{"compound": "dissociative attachment process e + MoO₂ClBr → Br + MoO₂Cl⁻ in the gas phase", "method": "PBE0-D3(BJ)//ωB97X-D3(BJ)", "remark": "not checked against measurements; a ground state's spin is unsure", "thermochemical threshold energy at 0 K [eV]": 1.13}
{"compound": "gas-phase dissociative ionization e⁻ + AsH2Ph → AsH2⁺ + Ph + 2 e⁻", "method": "B2GP-PLYP-D3(BJ)//ωB97X-D3(BJ)", "remark": "not checked against measurements", "thermochemical threshold energy at 0 K [eV]": 12.50}